{"formula": "amorphous In-Ga-Zn oxide (In:Ga:Zn = 5:1:6)", "case": "In atom (with a share of the trapped electrons; neighbours O at 2.10, 2.42, 2.48, 2.49 and 2.56 Å; nearest metal Zn at 2.52 Å; 2.66 Å from the defect) at interstitial H (charge -1; as a hydroxyl; nearest metals Zn at 2.3 Å, Zn at 2.6 Å, In at 2.7 Å, In at 2.9 Å and In at 2.9 Å)", "xc": "HSE06 on r2SCAN geometries", "remark": "such values missed their lab check, which had only other elements; a learned potential made the glass; it may ionize in a larger cell; metals trap two of the electrons, and in HSE06 such forms are almost never as stable as charge +1; includes a lasting rearrangement of the glass", "C_Q(¹¹⁵In) [MHz]": -555, "EFG asymmetry parameter η": 0.21}